r2SCAN gives Sn₃Pd₃Mg in R-3 a mean ε2 over 800–2500 nm (interband only, no Drude term) of 13.
r2SCAN gives tetragonal Ta₅Si₃ a real part ε_1 of the complex permittivity for 633 nm light of 1.1 and an imaginary permittivity ε″ at 633 nm of 20.
r2SCAN+rVV10 gives TiTlNaCl₆ in P312 a VB1–VB2 splitting of 0.91 eV.
r2SCAN+SOC gives LiVO2Cl2 in P21 a VB spin splitting of 5 meV and a CB spin splitting of 0.00 meV.
r2SCAN predicts that Mg₂LaCa₃ in Pmc2₁ has a Ca 3d contribution to N(E_F) in states per eV per Ca atom of 0.86, a La 5d contribution to N(E_F) in states per eV per La atom of 1.94 and a La 4f contribution to N(E_F) in states per eV per La atom of 0.13.
r2SCAN predicts that TbHoO2(CN2) in P3m1 has a NN C–N separation of 1.23 angstrom, a NN Ho–O separation of 2.22 angstrom and a NN Tb–O separation of 2.23 angstrom.
r2SCAN+rVV10 shifted to the HSE06 gap predicts that C₁₇H₁₆Cl₂N₂ in P-1 has a 589 nm refractive index along an indicatrix axis inclined at 37° to a of 1.81, a refractive index (589 nm, 39° from c) of 1.84 and a refractive index at 589 nm in a direction 28° from the b axis of 1.97.
r2SCAN predicts that La2AgAl3 in Cm has a σ_abs/V for a small spherical nanoparticle in water at λ = 400–700 nm of 15 μm²/μm³ and a σ_abs/V for a small spherical nanoparticle in water at λ = 700–1350 nm of 4.6 μm²/μm³.